DFT results

When Zr4Ir4Si3Ge (Pm) is calculated with DFT (PBEsol), the DOS within ~0.4 eV of E_F is 0.536 states/eV per atom, the Hill shear modulus is 113.7 GPa, the modulus of elasticity (Hill average) is 289.7 GPa, the highest Gamma-point phonon wavenumber of the calculated cell is 399.8 cm⁻¹, the excess enthalpy over a mechanical mixture of Pnma ZrIrGe and Pnma ZrIrSi is -1.646 meV/atom and the Hill-averaged Poisson ratio is 0.274. When Cu2LaSbO2SSe (Imm2, orthorhombic) is calculated with B3PW91 (remark: doubtful: it includes the strain energy of another functional's geometry), the excess enthalpy over a mechanical mixture of P4mm Cu2Sb2O2SSe and P4mm Cu2La2O2SSe is -50.95 meV/atom. We ran r2SCAN meta-GGA on a selenium substitutional on nitrogen (site 1 of 3) in TaW4N5 (P-6m2, hexagonal) (substituted fraction x = 1/20) and found that its unit-cell edge length a is 2.866 Å, its unit-cell parameter c is 15.56 Å, its doped-site bond distance d_avg, averaged over the 6 nearest neighbours is 2.619 Å and its relative change in mean atomic volume is 7.446 %. When the (100) surface of ZrSnS4 (P21) (12.5 Å film) is calculated with r2SCAN meta-GGA, the valence band maximum below the vacuum level is 6.77 eV. We ran DFT (PBEsol) on the (010) B4PAs2Sb surface (Cm, monoclinic) (3.4 Å slab) and found that its conduction band minimum below the vacuum level is 4.27 eV. When the (100) surface of MgTiO3 (P-1) (20.1 Å film) is calculated with HSE06 hybrid DFT, the conduction band minimum below the vacuum level is 1.28 eV. We ran r²SCAN+rVV10 on a freestanding sheet of orthorhombic silicon diphosphide (Pnma, orthorhombic) (layer count 2) and found that its cleaving energy is 0.34 J/m². We ran r²SCAN+rVV10 on Pb substituting for Nb in rhombohedral KNbO3 (R3m) (1 in 7) and found that its total spin moment m_s of the cell is 0.998 μB and its highest spin moment of any atom is 0.085 μB. When Ge substituting for Ga in Ta2GaC MAX phase (P63/mmc) (1 in 8) is calculated with DFT (PBEsol), the DOS within ~0.4 eV of E_F is 0.366 states/eV per atom. We ran r2SCAN meta-GGA on a (110)-oriented film of YScCu (around 12 Å in thickness, indices relative to the ordered structure's axes, outermost Cu exchanged for Pd) (remark: doubtful) and found that its E_vac − E_F is 3.19 eV. We ran MACE-MPA-0 (machine-learned potential) on MnCu3Al6 (P3m1, trigonal) and found that its Hill shear modulus is 58.40 GPa, its modulus of elasticity (Hill average) is 147.6 GPa, its c11 is 175.0 GPa, its c12 is 74.05 GPa, its c13 is 53.30 GPa and its c33 is 226.7 GPa. We ran BEEF-vdW on Na2ReI6 (P-31m, trigonal) (remark: not the ground state; doubtful) and found that its directional harmonic mean hole mass ⟨1/m_h*⟩⁻¹ is 1.385 m_0.